First-principles data

Task: estimate the GGA-PBEsol result for Zn3Ag5 (Pm).
Answer: average nearest-neighbor distance at the 12-coordinate Zn site 2.778 Å

Q: What does r2SCAN meta-GGA give for intermetallic LiZnGa2 (#10) (constrained to the LiCdGa2 lattice)?
A: The average nearest-neighbor distance at the 12-coordinate Zn site is 2.922 Å.